Relaxed structures from a DFT study of Na on Zn's site at the perfect screw dislocation in ZnSe (F-43m)

They can include metastable forms and reference structures, such as a clean host or a free molecule. Learned potentials proposed many of the starting structures, and made any amorphous part.

The defect in the dipole's cell (NaSe288Zn287, charge -1), relaxed in r2SCAN:
576
Lattice="21.2817 -19.6264 2.0022 20.5827 19.6264 -2.0039 0 0 16.0278" pbc="T T T"
Zn 30.064 10.243 -0.947
Se 13.803 9.328 -0.835
Se 27.723 9.492 -0.755
Zn 16.122 10.142 -0.669
Se 16.125 12.582 -0.671
Se 25.415 6.179 -0.559
Se 20.769 9.385 -0.579
Zn 23.073 10.235 -0.601
Se 23.074 12.688 -0.553
Zn 18.42 13.442 -0.555
Zn 25.381 13.53 -0.629
Se 18.468 6.08 -0.542
Zn 20.77 6.933 -0.505
Zn 18.489 3.629 -0.359
Zn 25.432 3.729 -0.365
Se 18.411 15.887 -0.417
Zn 20.695 16.743 -0.372
Se 20.622 19.191 -0.099
Zn 16.349 0.339 0.039
Zn 23.202 0.436 0.003
Se 14.087 -0.516 0.146
Se 27.766 -0.38 0.089
Zn 21.037 -2.893 0.305
Se 5.666 2.925 0.307
Se 25.72 -3.647 0.403
Zn 14.114 -2.935 0.532
Zn 28.062 -2.866 0.504
Zn 35.859 3.518 0.508
Zn 7.935 3.804 0.577
Se 7.97 6.23 0.703
Se 30.414 -6.934 0.777
Se 33.514 2.768 0.844
Zn 11.811 -6.168 0.912
Se 11.807 -3.73 0.934
Zn 33.121 0.265 0.936
Zn 31.254 6.95 0.933
Se 10.306 9.396 0.933
Zn 32.76 -6.182 1.029
Se 32.791 -3.759 0.976
Zn 10.318 6.944 1.041
Se 31.233 9.412 1.02
Zn 12.64 10.17 1.14
Se 9.474 -6.926 1.164
Se 28.887 6.283 1.211
Zn 35.116 -2.914 1.315
Se 12.683 2.723 1.301
Se 14.978 6.041 1.324
Se 17.291 9.33 1.349
Zn 26.558 10.284 1.276
Se 26.563 12.737 1.35
Zn 14.963 13.416 1.323
Zn 7.11 -2.848 1.428
Zn 28.88 3.873 1.395
Zn 17.289 6.878 1.441
Zn 24.25 6.986 1.447
Se 24.25 9.438 1.394
Zn 19.595 10.184 1.421
Se 19.596 12.634 1.446
Se 4.785 -3.639 1.535
Zn 14.987 3.577 1.508
Se 21.948 6.132 1.506
Zn 21.896 13.485 1.463
Se 26.608 2.88 1.631
Se 21.88 15.937 1.61
Se 19.676 2.821 1.675
Zn 21.968 3.682 1.688
Se 6.9 -0.371 1.814
Se 35.118 -0.623 1.91
Zn 37.28 0.309 1.866
Zn 2.305 0.436 1.908
Se 24.313 -0.431 2.043
Zn 19.786 0.381 2.012
Se 17.513 -0.482 2.065
Zn 12.794 0.286 2.053
Zn 26.547 0.427 2.167
Zn 9.002 0.639 2.243
Se 20.017 -16.806 2.292
Zn 22.299 -15.941 2.267
Se 22.205 -3.707 2.329
Na 29.51 0.677 2.281
Zn 4.486 3.747 2.323
Se 22.29 -13.49 2.445
Zn 17.574 -2.927 2.35
Zn 24.512 -2.878 2.377
Se 37.108 2.749 2.439
Zn 17.609 -12.765 2.521
Zn 24.589 -12.636 2.499
Zn 19.93 -9.455 2.529
Se 19.932 -7 2.501
Zn 22.237 -6.158 2.482
Se 15.282 -3.767 2.527
Se 17.625 -10.301 2.609
Se 24.601 -10.186 2.551
Se 26.927 -6.892 2.591
Zn 15.293 -6.211 2.633
Se 29.291 -3.596 2.561
Se 9.147 3.012 2.604
Se 15.305 -13.612 2.656
Zn 26.914 -9.342 2.669
Zn 29.257 -6.052 2.735
Zn 12.983 -9.453 2.82
Se 12.976 -7.002 2.885
Zn 31.709 -2.828 2.94
Se 31.81 -0.436 2.945
Zn 32.388 3.745 2.856
Se 32.423 6.194 2.922
Zn 10.659 -2.848 2.966
Se 33.924 -7.016 3.068
Se 11.485 6.088 3.092
Zn 30.065 10.246 3.06
Zn 8.309 -6.086 3.205
Se 10.788 -0.448 3.218
Zn 11.53 3.631 3.208
Se 13.803 9.332 3.173
Se 30.087 3.102 3.3
Zn 13.816 6.882 3.293
Zn 27.729 7.035 3.263
Se 27.729 9.483 3.258
Zn 16.123 10.144 3.337
Se 16.127 12.587 3.335
Se 36.236 -3.787 3.401
Se 8.316 -3.623 3.372
Se 25.426 6.179 3.442
Se 20.772 9.384 3.426
Zn 23.078 10.234 3.405
Zn 25.385 13.529 3.377
Se 18.471 6.079 3.464
Zn 20.774 6.932 3.499
Se 23.078 12.688 3.452
Zn 18.424 13.443 3.451
Zn 38.505 -2.923 3.6
Zn 3.593 -2.844 3.571
Se 16.196 2.773 3.565
Zn 18.491 3.628 3.648
Zn 25.441 3.728 3.614
Se 18.412 15.89 3.587
Zn 20.699 16.744 3.634
Se 23.145 2.867 3.705
Se 38.471 -0.476 3.882
Se 3.475 -0.392 3.879
Zn 40.731 0.379 3.939
Zn 5.726 0.505 3.867
Se 20.624 19.191 3.912
Se 20.937 -0.445 4.045
Zn 16.35 0.34 4.048
Zn 23.21 0.426 4.04
Se 27.819 -0.372 4.127
Se 23.49 -16.75 4.246
Se 14.088 -0.514 4.154
Zn 18.806 -16.006 4.329
Zn 21.041 -2.891 4.316
Se 5.666 2.926 4.314
Se 18.745 -3.737 4.365
Se 25.702 -3.67 4.402
Se 18.805 -13.547 4.504
Se 25.769 -13.437 4.502
Zn 21.105 -12.698 4.459
Se 21.111 -10.244 4.529
Zn 23.417 -9.4 4.547
Se 23.417 -6.95 4.497
Zn 18.769 -6.186 4.504
Zn 14.116 -2.933 4.539
Zn 28.007 -2.776 4.454
Zn 35.894 3.551 4.497
Zn 16.472 -9.467 4.627
Se 16.465 -7.017 4.627
Zn 25.73 -6.114 4.57
Zn 7.935 3.805 4.583
Zn 14.175 -12.721 4.688
Zn 28.072 -12.595 4.688
Se 28.084 -10.153 4.693
Zn 33.16 0.374 4.712
Se 7.971 6.231 4.71
Se 14.158 -10.265 4.798
Se 30.418 -6.924 4.78
Se 33.538 2.834 4.803
Zn 30.419 -9.376 4.9
Zn 11.813 -6.165 4.919
Se 11.809 -3.727 4.941
Se 10.306 9.399 4.939
Zn 32.762 -6.173 5.04
Se 32.778 -3.737 5.005
Zn 10.319 6.946 5.047
Zn 31.231 6.98 4.956
Se 31.229 9.435 5.042
Zn 12.64 10.173 5.147
Se 9.475 -6.923 5.171
Se 12.682 2.724 5.307
Zn 28.887 3.803 5.282
Se 14.977 6.042 5.329
Se 28.89 6.253 5.254
Zn 26.562 10.283 5.283
Zn 14.958 13.419 5.32
Zn 35.079 -2.908 5.381
Zn 7.112 -2.848 5.433
Zn 17.29 6.877 5.445
Zn 24.255 6.983 5.446
Se 17.293 9.328 5.352
Se 24.253 9.437 5.399
Zn 19.597 10.182 5.425
Se 26.566 12.736 5.357
Se 4.787 -3.639 5.54
Zn 14.986 3.577 5.514
Se 21.951 6.133 5.511
Se 19.6 12.633 5.45
Zn 21.9 13.484 5.467
Se 26.606 2.923 5.63
Se 21.884 15.936 5.615
Se 19.679 2.822 5.682
Zn 21.972 3.683 5.687
Se 6.899 -0.372 5.82
Se 35.069 -0.51 5.925
Zn 2.308 0.437 5.916
Zn 37.317 0.363 5.903
Zn 19.789 0.382 6.026
Zn 26.623 0.475 6.001
Se 17.515 -0.48 6.075
Se 24.361 -0.402 6.074
Zn 12.793 0.287 6.06
Zn 9.001 0.639 6.249
Se 20.025 -16.801 6.293
Zn 22.308 -15.938 6.272
Se 22.22 -3.695 6.339
Zn 4.487 3.747 6.331
Zn 17.576 -2.924 6.359
Zn 24.526 -2.848 6.366
Se 37.131 2.785 6.438
Se 22.294 -13.487 6.451
Zn 17.623 -12.75 6.529
Zn 24.592 -12.634 6.505
Zn 19.938 -9.446 6.538
Se 19.939 -6.991 6.509
Zn 22.245 -6.146 6.488
Se 15.284 -3.763 6.535
Se 29.254 -3.605 6.54
Se 17.633 -10.289 6.616
Se 24.602 -10.184 6.558
Se 26.924 -6.892 6.597
Zn 15.295 -6.206 6.642
Se 9.146 3.012 6.611
Se 15.316 -13.588 6.66
Zn 26.914 -9.342 6.677
Zn 29.254 -6.063 6.74
Zn 12.985 -9.445 6.829
Se 12.978 -6.995 6.895
Se 31.809 -0.441 6.861
Zn 32.449 3.707 6.856
Se 32.403 6.154 6.928
Zn 31.609 -2.883 6.96
Zn 10.66 -2.847 6.974
Se 33.92 -7.01 7.078
Se 11.484 6.088 7.098
Zn 30.061 10.255 7.079
Zn 8.311 -6.086 7.213
Se 10.787 -0.447 7.226
Zn 11.529 3.63 7.214
Se 13.803 9.332 7.178
Se 30.059 3.058 7.317
Zn 13.815 6.881 7.299
Zn 27.721 7.04 7.268
Se 27.727 9.486 7.272
Zn 16.123 10.141 7.337
Se 16.128 12.584 7.326
Se 36.234 -3.771 7.409
Se 8.317 -3.622 7.379
Se 20.772 9.385 7.431
Zn 23.077 10.233 7.408
Zn 25.385 13.529 7.383
Zn 29.891 0.695 7.534
Se 18.47 6.079 7.469
Se 25.419 6.191 7.456
Zn 20.773 6.933 7.501
Se 23.079 12.687 7.458
Zn 18.426 13.439 7.454
Zn 38.519 -2.92 7.603
Zn 3.597 -2.844 7.576
Se 16.194 2.773 7.57
Zn 25.431 3.743 7.605
Se 18.417 15.886 7.587
Zn 20.704 16.743 7.638
Se 23.143 2.876 7.713
Zn 18.489 3.629 7.652
Se 38.467 -0.476 7.897
Se 3.476 -0.393 7.885
Zn 40.734 0.384 7.946
Zn 5.727 0.504 7.874
Se 20.623 19.19 7.917
Zn 33.832 0.287 8.046
Zn 23.224 0.436 8.044
Se 20.951 -0.438 8.056
Se 27.837 -0.367 8.084
Zn 16.348 0.34 8.055
Se 14.087 -0.514 8.161
Se 23.491 -16.749 8.255
Zn 18.839 -15.989 8.33
Zn 21.046 -2.885 8.321
Se 5.665 2.925 8.322
Se 18.75 -3.735 8.373
Se 25.728 -3.635 8.406
Se 18.817 -13.534 8.511
Se 25.769 -13.437 8.51
Zn 21.117 -12.687 8.466
Se 21.12 -10.234 8.537
Se 23.429 -6.933 8.504
Zn 18.77 -6.185 8.511
Zn 14.116 -2.933 8.548
Zn 28.067 -2.839 8.495
Zn 35.914 3.581 8.504
Zn 16.468 -9.471 8.634
Zn 23.426 -9.387 8.554
Se 16.465 -7.02 8.634
Zn 25.742 -6.091 8.574
Zn 7.933 3.803 8.591
Zn 14.162 -12.735 8.694
Zn 28.072 -12.596 8.695
Se 28.084 -10.154 8.701
Se 33.61 2.737 8.735
Se 7.969 6.229 8.717
Se 14.151 -10.277 8.804
Se 30.414 -6.928 8.786
Zn 30.419 -9.38 8.907
Zn 11.813 -6.164 8.929
Se 10.304 9.394 8.946
Zn 32.755 -6.162 9.049
Se 11.809 -3.726 8.95
Se 32.75 -3.727 9.017
Zn 31.243 6.965 8.973
Zn 10.318 6.942 9.054
Se 31.23 9.419 9.051
Se 9.474 -6.917 9.185
Zn 12.637 10.169 9.153
Se 12.681 2.723 9.314
Zn 28.861 3.812 9.349
Se 14.977 6.04 9.335
Se 28.894 6.243 9.256
Zn 26.556 10.288 9.291
Zn 14.961 13.384 9.322
Zn 35.073 -2.946 9.409
Zn 7.114 -2.849 9.44
Se 17.292 9.327 9.355
Se 24.248 9.443 9.409
Zn 19.595 10.181 9.43
Se 26.562 12.739 9.367
Se 4.789 -3.64 9.546
Zn 14.986 3.576 9.52
Se 21.943 6.138 9.519
Zn 17.289 6.876 9.45
Zn 24.244 6.992 9.456
Se 19.599 12.631 9.455
Zn 21.899 13.482 9.473
Se 26.593 2.93 9.636
Se 21.886 15.934 9.619
Se 19.674 2.824 9.688
Zn 21.963 3.69 9.69
Se 6.901 -0.373 9.825
Se 35.064 -0.552 9.92
Zn 37.31 0.328 9.943
Zn 2.307 0.437 9.921
Zn 19.786 0.384 10.028
Zn 26.673 0.507 10.043
Se 17.514 -0.481 10.081
Se 24.412 -0.393 10.068
Zn 12.791 0.286 10.067
Se 20.026 -16.799 10.304
Zn 22.31 -15.937 10.282
Se 22.23 -3.687 10.344
Zn 9.003 0.638 10.254
Zn 4.484 3.746 10.339
Zn 17.577 -2.925 10.366
Zn 24.537 -2.845 10.377
Se 37.122 2.766 10.447
Se 22.294 -13.487 10.459
Zn 17.634 -12.742 10.537
Zn 24.593 -12.634 10.513
Zn 19.942 -9.441 10.545
Se 19.944 -6.986 10.516
Zn 22.25 -6.141 10.495
Se 15.284 -3.767 10.542
Se 17.635 -10.283 10.623
Se 24.6 -10.184 10.565
Se 26.918 -6.893 10.604
Zn 15.295 -6.21 10.649
Se 29.253 -3.623 10.572
Se 9.146 3.01 10.618
Se 15.324 -13.574 10.665
Zn 26.912 -9.344 10.683
Zn 12.984 -9.453 10.838
Zn 29.25 -6.084 10.753
Se 31.762 -0.464 10.842
Zn 32.477 3.615 10.838
Se 12.977 -7.002 10.902
Se 32.414 6.085 10.916
Zn 31.605 -2.866 11.012
Zn 10.659 -2.848 10.982
Se 33.914 -7.015 11.082
Se 11.484 6.086 11.106
Zn 30.062 10.243 11.088
Zn 8.308 -6.084 11.225
Se 10.786 -0.448 11.235
Zn 11.529 3.629 11.222
Se 13.803 9.326 11.182
Se 30.066 3.022 11.33
Zn 13.815 6.877 11.305
Zn 27.716 7.037 11.271
Se 27.725 9.482 11.275
Zn 16.125 10.132 11.345
Se 16.131 12.571 11.335
Se 36.251 -3.815 11.397
Se 8.315 -3.621 11.389
Se 20.767 9.387 11.441
Zn 23.072 10.236 11.42
Zn 25.379 13.533 11.39
Se 18.466 6.081 11.477
Se 25.413 6.192 11.46
Zn 20.767 6.936 11.512
Se 23.074 12.689 11.467
Zn 18.426 13.436 11.461
Zn 38.522 -2.928 11.605
Zn 3.598 -2.844 11.582
Zn 29.92 0.651 11.646
Se 16.193 2.773 11.577
Zn 25.411 3.748 11.622
Se 18.422 15.88 11.592
Zn 20.705 16.739 11.643
Se 23.132 2.874 11.715
Zn 18.487 3.631 11.66
Se 38.476 -0.493 11.914
Se 3.48 -0.393 11.888
Zn 5.73 0.504 11.878
Se 20.637 19.186 11.917
Zn 23.229 0.433 12.029
Zn 40.732 0.38 11.955
Se 20.954 -0.44 12.052
Se 27.826 -0.37 12.124
Zn 33.764 0.22 12.057
Zn 16.345 0.34 12.06
Se 14.085 -0.517 12.167
Se 23.488 -16.75 12.265
Zn 18.827 -16 12.345
Zn 21.047 -2.887 12.327
Se 5.665 2.924 12.329
Se 18.751 -3.737 12.378
Se 25.721 -3.64 12.42
Se 18.812 -13.542 12.52
Se 25.767 -13.438 12.518
Zn 21.112 -12.692 12.474
Se 21.116 -10.237 12.544
Se 23.427 -6.936 12.512
Zn 18.768 -6.188 12.518
Zn 28.055 -2.853 12.522
Zn 35.898 3.554 12.522
Zn 16.463 -9.478 12.643
Zn 23.423 -9.39 12.562
Se 16.463 -7.026 12.642
Zn 25.74 -6.098 12.586
Zn 14.114 -2.936 12.554
Zn 7.934 3.802 12.598
Zn 14.159 -12.751 12.707
Zn 28.07 -12.599 12.703
Se 28.081 -10.157 12.708
Se 7.969 6.227 12.724
Se 14.147 -10.291 12.812
Se 30.412 -6.938 12.796
Se 33.599 2.697 12.754
Zn 30.417 -9.388 12.917
Zn 11.812 -6.17 12.936
Se 11.807 -3.731 12.957
Se 32.761 -3.743 13.027
Zn 31.258 6.927 12.97
Se 10.303 9.391 12.955
Zn 32.753 -6.169 13.059
Zn 10.317 6.94 13.062
Se 31.233 9.39 13.05
Se 9.473 -6.927 13.192
Zn 12.639 10.161 13.159
Se 12.681 2.723 13.321
Zn 28.852 3.824 13.347
Se 14.976 6.04 13.344
Se 28.892 6.247 13.252
Zn 26.551 10.291 13.292
Zn 14.966 13.384 13.331
Zn 35.104 -2.933 13.37
Zn 7.11 -2.847 13.449
Se 17.289 9.328 13.369
Se 24.246 9.439 13.416
Zn 19.593 10.183 13.442
Se 26.56 12.741 13.37
Zn 14.986 3.577 13.528
Se 21.942 6.135 13.526
Zn 17.288 6.878 13.462
Zn 24.242 6.986 13.469
Se 19.595 12.633 13.467
Zn 21.894 13.484 13.484
Se 4.785 -3.636 13.555
Se 26.58 2.937 13.639
Se 21.88 15.936 13.631
Se 19.674 2.823 13.694
Zn 21.964 3.687 13.703
Se 6.899 -0.371 13.834
Se 35.003 -0.616 13.905
Zn 37.211 0.27 13.934
Zn 2.316 0.436 13.926
Zn 19.784 0.382 14.026
Se 17.512 -0.483 14.083
Se 24.374 -0.405 14.069
Zn 12.792 0.286 14.074
Zn 26.608 0.519 14.051
Se 20.015 -16.805 14.318
Zn 22.299 -15.942 14.292
Zn 9.002 0.638 14.263
Zn 4.485 3.746 14.345
Se 22.223 -3.694 14.353
Zn 17.573 -2.928 14.37
Zn 24.53 -2.856 14.394
Se 22.29 -13.49 14.467
Zn 17.623 -12.754 14.547
Zn 24.589 -12.636 14.52
Se 19.939 -6.992 14.523
Zn 22.245 -6.147 14.504
Se 15.281 -3.771 14.548
Se 37.09 2.732 14.467
Se 17.63 -10.293 14.631
Se 24.599 -10.186 14.572
Zn 19.936 -9.448 14.553
Se 26.921 -6.893 14.613
Se 29.268 -3.617 14.579
Se 9.146 3.011 14.625
Se 15.316 -13.594 14.676
Zn 26.911 -9.344 14.691
Zn 15.291 -6.215 14.655
Zn 12.981 -9.463 14.845
Zn 29.256 -6.08 14.76
Se 12.975 -7.011 14.908
Zn 32.439 3.551 14.853
Se 32.403 6.048 14.927
Zn 10.658 -2.849 14.988
Zn 31.63 -2.835 15.003
Se 31.84 -0.426 14.959
Se 33.922 -7.028 15.084
Se 11.484 6.086 15.114
Zn 8.306 -6.084 15.229
Se 10.786 -0.449 15.24
Zn 11.53 3.629 15.229
Zn 29.812 0.599 15.33
Se 30.02 2.995 15.32
Zn 13.816 6.879 15.315
Zn 27.705 7.051 15.265
Se 36.264 -3.824 15.389
Se 8.314 -3.621 15.394
Zn 38.522 -2.931 15.611
Zn 3.592 -2.844 15.593
Se 16.194 2.772 15.585
Se 23.138 2.875 15.726
Se 38.49 -0.492 15.882
Se 3.477 -0.393 15.9
Zn 40.74 0.379 15.945
Zn 5.727 0.504 15.889
Se 20.935 -0.445 16.056
Se 23.489 -16.751 16.27
Zn 18.791 -16.021 16.359
Se 18.741 -3.742 16.384
Se 18.802 -13.557 16.527
Se 25.767 -13.438 16.524
Zn 21.101 -12.702 16.481
Se 23.424 -6.943 16.519
Zn 18.762 -6.194 16.524
Se 21.112 -10.246 16.551
Zn 16.455 -9.487 16.65
Zn 23.419 -9.396 16.569
Se 16.457 -7.033 16.648
Zn 25.738 -6.104 16.596
Zn 14.143 -12.771 16.716
Zn 28.07 -12.598 16.709
Se 28.082 -10.157 16.714
Se 14.14 -10.305 16.82
Zn 30.417 -9.384 16.923
